DFT results

compound; symmetry; case; functional; remark; result
wurtzite gallium mononitride; P6₃mc; S_N-Va_Ga, net spin 3 μB at charge +1 and 2 μB at charge 0, in a metastable form at charge 0; DD-r2SCAN; "the spin is unsure; such values missed their lab check"; "relaxation energy (charge +1, from the geometry of charge 0) 0.63 eV; Huang Rhys factor (charge +1, from the geometry of charge 0) 15; effective phonon energy (charge +1, along the +1/0 configuration coordinate) 36 meV; relaxation energy (charge 0, from the geometry of charge +1) 0.64 eV; Huang Rhys factor (charge 0, from the geometry of charge +1) 15; effective phonon energy (charge 0, along the +1/0 configuration coordinate) 38 meV"
beta-trisilicon tetranitride; P6₃/m; Ti_Si-Hᵢ, net spin 1 μB at charge -2 and 0 μB at charge -3, in a metastable form at charge -2; HSE06; "a lower electronic state was found; the pair isn't bound at some charges; such values missed their lab check"; "relaxation energy (charge -2, from the geometry of charge -3) 1.39 eV; Huang Rhys factor (charge -2, from the geometry of charge -3) 27; effective phonon energy (charge -2, along the -2/-3 configuration coordinate) 46 meV; relaxation energy (charge -3, from the geometry of charge -2) 1.17 eV; Huang Rhys factor (charge -3, from the geometry of charge -2) 22; effective phonon energy (charge -3, along the -2/-3 configuration coordinate) 46 meV"
carbon; Fd3̄m; Cᵢ-Hᵢ, net spin 1 μB at charge 0 and 0 μB at charge -1; DD-r2SCAN; such values missed their lab check; "relaxation energy (charge 0, from the geometry of charge -1) 0.06 eV; Huang Rhys factor (charge 0, from the geometry of charge -1) 0.69; effective phonon energy (charge 0, along the 0/-1 configuration coordinate) 94 meV; relaxation energy (charge -1, from the geometry of charge 0) 0.06 eV; Huang Rhys factor (charge -1, from the geometry of charge 0) 0.68; effective phonon energy (charge -1, along the 0/-1 configuration coordinate) 93 meV"
rutile tin(IV) oxide; P4₂/mnm; point defect Mg_Sn, net spin 2 μB at charge 0 and 1 μB at charge -1; DD-r2SCAN; such values missed their lab check; "relaxation energy (charge 0, from the geometry of charge -1) 1.23 eV; Huang Rhys factor (charge 0, from the geometry of charge -1) 37; effective phonon energy (charge 0, along the 0/-1 configuration coordinate) 29 meV; relaxation energy (charge -1, from the geometry of charge 0) 1.39 eV; Huang Rhys factor (charge -1, from the geometry of charge 0) 37; effective phonon energy (charge -1, along the 0/-1 configuration coordinate) 33 meV"
wurtzite aluminium nitride; -; point defect Li_Al, net spin 1 μB at charge -1 and 0 μB at charge -2; HSE06; such values missed their lab check; "relaxation energy (charge -1, from the geometry of charge -2) 0.73 eV; Huang Rhys factor (charge -1, from the geometry of charge -2) 11; effective phonon energy (charge -1, along the -1/-2 configuration coordinate) 59 meV; relaxation energy (charge -2, from the geometry of charge -1) 0.89 eV; Huang Rhys factor (charge -2, from the geometry of charge -1) 12; effective phonon energy (charge -2, along the -1/-2 configuration coordinate) 69 meV"
zincblende SiGe; -; Va_Ge-Hᵢ, an ordered alloy, net spin 1 μB at charge 0 and 0 μB at charge -1; DD-r2SCAN; "the same atoms are lower as another defect; the spin is unsure; a lower electronic state was found; from an extrapolated curve; such values missed their lab check"; "relaxation energy (charge 0, from the geometry of charge -1) 0.29 eV; Huang Rhys factor (charge 0, from the geometry of charge -1) 21"
monoclinic hafnium dioxide; -; Sc_Hf-Va_O, on the O site with 3 Hf neighbours at a mean 2.08 Å, net spin 1 μB at charge +2 and 0 μB at charge +1; HISS; "from an extrapolated curve; such values missed their lab check"; "relaxation energy (charge +2, from the geometry of charge +1) 1.43 eV; Huang Rhys factor (charge +2, from the geometry of charge +1) 42"
zincblende cadmium(II) telluride; F4̄3m; point defect Ru_Cd, net spin 0 μB at charge +2 and 1 μB at charge +1; HISS; such values missed their lab check; "relaxation energy (charge +2, from the geometry of charge +1) 0.34 eV; Huang Rhys factor (charge +2, from the geometry of charge +1) 35; effective phonon energy (charge +2, along the +2/+1 configuration coordinate) 9 meV; relaxation energy (charge +1, from the geometry of charge +2) 0.36 eV; Huang Rhys factor (charge +1, from the geometry of charge +2) 35; effective phonon energy (charge +1, along the +2/+1 configuration coordinate) 10 meV"
diamond cubic elemental silicon; Fd3̄m; Al_Si-Ga_Si, net spin 1 μB at charge -1 and 0 μB at charge -2; HSE06; "the pair isn't bound at some charges; such values missed their lab check"; "relaxation energy (charge -1, from the geometry of charge -2) 0.20 eV; Huang Rhys factor (charge -1, from the geometry of charge -2) 8.2; effective phonon energy (charge -1, along the -1/-2 configuration coordinate) 24 meV; relaxation energy (charge -2, from the geometry of charge -1) 0.22 eV; Huang Rhys factor (charge -2, from the geometry of charge -1) 7.7; effective phonon energy (charge -2, along the -1/-2 configuration coordinate) 28 meV"
orthorhombic antimony(III) sulfide; -; point defect Ptᵢ; r2SCAN+rVV10 with HSE06 band edges; "a lower state may be missing; unreliable, as a larger cell changes the relaxation energy greatly"; "relaxation energy (electron capture at charge +4) 0.37 eV; mean phonon energy (electron capture at charge +4) 22 meV"
B4 zinc monoxide; -; point defect Ir_Zn, net spin 0 μB at charge +3 and 1 μB at charge +2; HISS; such values missed their lab check; "relaxation energy (charge +3, from the geometry of charge +2) 1.21 eV; Huang Rhys factor (charge +3, from the geometry of charge +2) 37; effective phonon energy (charge +3, along the +3/+2 configuration coordinate) 29 meV; relaxation energy (charge +2, from the geometry of charge +3) 1.35 eV; Huang Rhys factor (charge +2, from the geometry of charge +3) 39; effective phonon energy (charge +2, along the +3/+2 configuration coordinate) 31 meV"
α-Al2O3; R-3c; interstitial N, net spin 2 μB at charge +1 and 1 μB at charge 0; r2SCAN; "the same atoms are lower as another defect; such values missed their lab check"; "relaxation energy (charge +1, from the geometry of charge 0) 1.27 eV; Huang Rhys factor (charge +1, from the geometry of charge 0) 26; effective phonon energy (charge +1, along the +1/0 configuration coordinate) 38 meV; relaxation energy (charge 0, from the geometry of charge +1) 1.69 eV; Huang Rhys factor (charge 0, from the geometry of charge +1) 27; effective phonon energy (charge 0, along the +1/0 configuration coordinate) 55 meV"
rutile (titanium(IV) oxide); -; vanadium incorporated on the Ti sublattice, net spin 0 μB at charge +1 and 1 μB at charge 0; HSE06; "depends on the cell's size; such values missed their lab check"; "relaxation energy (charge +1, from the geometry of charge 0) 1.17 eV; Huang Rhys factor (charge +1, from the geometry of charge 0) 30; effective phonon energy (charge +1, along the +1/0 configuration coordinate) 34 meV; relaxation energy (charge 0, from the geometry of charge +1) 1.38 eV; Huang Rhys factor (charge 0, from the geometry of charge +1) 43; effective phonon energy (charge 0, along the +1/0 configuration coordinate) 28 meV"
InGaZnO4; P2/m; N on O's site next to Zn on Ga's site, with its cations ordered, on the O site with 1 Ga + 3 In neighbours at a mean 2.15 Å, net spin 1 μB at charge +3 and 2 μB at charge +2, in a metastable form at charge +2; DD-r2SCAN; "it has rearranged away from the named sites; an unsure charge correction; from an extrapolated curve; such values missed their lab check"; "relaxation energy (charge +2, from the geometry of charge +3) 0.96 eV; Huang Rhys factor (charge +2, from the geometry of charge +3) 39"
HfZrO4; Pc; Cr on Hf's site, net spin 1 μB at charge +1 and 2 μB at charge 0; r2SCAN; "from an extrapolated curve; such values missed their lab check"; "relaxation energy (charge +1, from the geometry of charge 0) 0.98 eV; Huang Rhys factor (charge +1, from the geometry of charge 0) 27"
monoclinic zirconium oxide; P2₁/c; point defect Cu_Zr, net spin 2 μB at charge +1 and 1 μB at charge 0; HSE06; "the same atoms are lower as another defect; from an extrapolated curve; such values missed their lab check"; "relaxation energy (charge +1, from the geometry of charge 0) 0.95 eV; Huang Rhys factor (charge +1, from the geometry of charge 0) 27"
α-quartz silicon(IV) oxide; P3₂21; F_O-Va_O, net spin 1 μB at charge 0 and 0 μB at charge -1, in a metastable form at charge 0; HSE06; "it has rearranged away from the named sites; such values missed their lab check"; "relaxation energy (charge 0, from the geometry of charge -1) 2.41 eV; relaxation energy (charge -1, from the geometry of charge 0) 3.34 eV"
c-indium sesquioxide; -; point defect Te_O, net spin 0 μB at charge +4 and 1 μB at charge +3; DD-r2SCAN; "it has rearranged away from the named sites; one charge is never the lowest (negative U); such values missed their lab check"; "relaxation energy (charge +4, from the geometry of charge +3) 1.32 eV; Huang Rhys factor (charge +4, from the geometry of charge +3) 53; effective phonon energy (charge +4, along the +4/+3 configuration coordinate) 22 meV; effective phonon energy (charge +3, along the +4/+3 configuration coordinate) 22 meV"
gallium aluminum antimonide (GaAlSb₂); P4̄m2; point defect Ni_Al, an ordered alloy; HSE06; "may be too deep; a charge may not be stable; unreliable, as a larger cell changes the relaxation energy greatly; this method missed its lab check on levels"; "relaxation energy (hole capture at charge -2) 0.09 eV; mean phonon energy (hole capture at charge -2) 21 meV"
tetragonal SrTiO3; I4/mcm; vanadium (V, which isn't a vacancy) on Ti's site, net spin 0 μB at charge +1 and 1 μB at charge 0; HSE06; "depends on the cell's size; may include a distortion of the host itself; such values missed their lab check"; "relaxation energy (charge +1, from the geometry of charge 0) 1.14 eV; Huang Rhys factor (charge +1, from the geometry of charge 0) 23; effective phonon energy (charge +1, along the +1/0 configuration coordinate) 43 meV; relaxation energy (charge 0, from the geometry of charge +1) 1.18 eV; Huang Rhys factor (charge 0, from the geometry of charge +1) 27; effective phonon energy (charge 0, along the +1/0 configuration coordinate) 37 meV"
β-Ga2O3; C2/m; Au on Ga's site, on the Ga site with 6 O neighbours at a mean 2.00 Å, net spin 1 μB at charge -1 and 0 μB at charge -2; r2SCAN; "it has rearranged away from the named sites; such values missed their lab check"; relaxation energy (charge -1, from the geometry of charge -2) 1.45 eV
zincblende gallium monoarsenide; -; point defect Ag_Ga, net spin 1 μB at charge -1 and 0 μB at charge -2; r2SCAN; such values missed their lab check; "relaxation energy (charge -1, from the geometry of charge -2) 0.08 eV; Huang Rhys factor (charge -1, from the geometry of charge -2) 5.2; effective phonon energy (charge -1, along the -1/-2 configuration coordinate) 13 meV; relaxation energy (charge -2, from the geometry of charge -1) 0.09 eV; Huang Rhys factor (charge -2, from the geometry of charge -1) 5.7; effective phonon energy (charge -2, along the -1/-2 configuration coordinate) 13 meV"
gallium aluminum arsenide (Ga₇AlAs₈); F4̄3m; point defect Ru_Ga, an ordered alloy, on the 4a site with 4 As neighbours at a mean 2.46 Å; r2SCAN with HSE06 band edges; unreliable, as a larger cell changes the relaxation energy greatly; "relaxation energy (electron capture at charge +1) 0.14 eV; mean phonon energy (electron capture at charge +1) 23 meV"
zircon-type hafnium(IV) silicate; -; point defect Bi_Hf, net spin 0 μB at charge +1 and 1 μB at charge 0; DD-r2SCAN; such values missed their lab check; "relaxation energy (charge +1, from the geometry of charge 0) 1.08 eV; Huang Rhys factor (charge +1, from the geometry of charge 0) 18; effective phonon energy (charge +1, along the +1/0 configuration coordinate) 54 meV; relaxation energy (charge 0, from the geometry of charge +1) 1.20 eV; Huang Rhys factor (charge 0, from the geometry of charge +1) 20; effective phonon energy (charge 0, along the +1/0 configuration coordinate) 54 meV"
sinoite (disilicon dinitride oxide); -; point defect Ni_Si, net spin 5 μB at charge +1 and 4 μB at charge 0; r2SCAN; "the spin is unsure; one charge would lose its carrier to a band; from an extrapolated curve; such values missed their lab check"; "relaxation energy (charge +1, from the geometry of charge 0) 0.45 eV; Huang Rhys factor (charge +1, from the geometry of charge 0) 6.9"
4H-carborundum; -; Al_Si-Va_C, on the hexagonal site of Si and the quasi-cubic site of C, net spin 0 μB at charge -1 and 1 μB at charge -2, in a metastable form at charge -1; r2SCAN; "the spin is unsure; a lower electronic state was found; such values missed their lab check"; "relaxation energy (charge -1, from the geometry of charge -2) 0.51 eV; Huang Rhys factor (charge -1, from the geometry of charge -2) 13; effective phonon energy (charge -1, along the -1/-2 configuration coordinate) 34 meV; relaxation energy (charge -2, from the geometry of charge -1) 0.51 eV; Huang Rhys factor (charge -2, from the geometry of charge -1) 13; effective phonon energy (charge -2, along the -1/-2 configuration coordinate) 35 meV"
cubic Y2O3; Ia-3; Cu on Y's site, on the Y site with 6 O neighbours at a mean 2.28 Å, net spin 2 μB at charge 0 and 1 μB at charge -1, in a metastable form at charge 0; HISS; such values missed their lab check; "relaxation energy (charge 0, from the geometry of charge -1) 1.30 eV; Huang Rhys factor (charge 0, from the geometry of charge -1) 35; effective phonon energy (charge 0, along the 0/-1 configuration coordinate) 32 meV; relaxation energy (charge -1, from the geometry of charge 0) 1.38 eV; Huang Rhys factor (charge -1, from the geometry of charge 0) 35; effective phonon energy (charge -1, along the 0/-1 configuration coordinate) 35 meV"
zincblende indium monophosphide; -; point defect As_In, net spin 1 μB at charge +1 and 0 μB at charge 0; r2SCAN; such values missed their lab check; "relaxation energy (charge +1, from the geometry of charge 0) 0.17 eV; Huang Rhys factor (charge +1, from the geometry of charge 0) 7.3; effective phonon energy (charge +1, along the +1/0 configuration coordinate) 21 meV; relaxation energy (charge 0, from the geometry of charge +1) 0.17 eV; Huang Rhys factor (charge 0, from the geometry of charge +1) 7.5; effective phonon energy (charge 0, along the +1/0 configuration coordinate) 21 meV"
argutite (germanium oxide); -; point defect Cu_Ge, net spin 2 μB at charge -1 and 1 μB at charge -2; DD-r2SCAN; such values missed their lab check; "relaxation energy (charge -1, from the geometry of charge -2) 0.92 eV; Huang Rhys factor (charge -1, from the geometry of charge -2) 13; effective phonon energy (charge -1, along the -1/-2 configuration coordinate) 64 meV; relaxation energy (charge -2, from the geometry of charge -1) 0.95 eV; Huang Rhys factor (charge -2, from the geometry of charge -1) 13; effective phonon energy (charge -2, along the -1/-2 configuration coordinate) 64 meV"
CaF2; Fm-3m; vacancy of F, net spin 0 μB at charge +1 and 1 μB at charge 0; HSE06; "from an extrapolated curve; such values missed their lab check"; "relaxation energy (charge 0, from the geometry of charge +1) 1.95 eV; Huang Rhys factor (charge 0, from the geometry of charge +1) 52"
cubic zinc monoselenide; -; point defect Pb_Zn, net spin 1 μB at charge +1 and 0 μB at charge 0; HSE06; such values missed their lab check; "relaxation energy (charge +1, from the geometry of charge 0) 0.30 eV; Huang Rhys factor (charge +1, from the geometry of charge 0) 14; effective phonon energy (charge +1, along the +1/0 configuration coordinate) 19 meV; relaxation energy (charge 0, from the geometry of charge +1) 0.33 eV; Huang Rhys factor (charge 0, from the geometry of charge +1) 15; effective phonon energy (charge 0, along the +1/0 configuration coordinate) 20 meV"
diamond-cubic Ge; Fd-3m; P on Ge's site next to Sb on Ge's site, net spin 1 μB at charge +1 and 0 μB at charge 0; HISS; "one charge is never the lowest (negative U); it has rearranged away from the named sites; the pair isn't bound at some charges; such values missed their lab check"; relaxation energy (charge +1, from the geometry of charge 0) 0.78 eV